First-principles data

Ac3AgSiS7 in P63 by r2SCAN -> nearest neighbours (Si–S) 2.11 Å, nearest neighbours (Ag–S) 2.48 Å, nearest neighbours (Ac–S) 3.02 Å
AcCd3P3 in P63/mmc by r2SCAN+rVV10 -> nearest neighbours (Cd–P) 2.51 Å, nearest neighbours (Ac–P) 3.08 Å